At the r²SCAN level, La₂Rh₃PtSi₄ (Ibam, no. 72) shows a magnetic moment per atom of 0.0 μB per atom. At the r²SCAN level, chromium diboride (P6₃/mmc, no. 194) shows a crystal density of 5.06 g cm⁻³, a decomposition energy ΔE_d (compound minus competing phases) of 173 meV/atom, a cohesive energy of 5.47 eV per atom and a density of states at the Fermi energy of 0.16 per eV per atom. In the lab, CrB2 (P6/mmm) shows a density of 5.2 g/cm³ (ceramic, bulk density).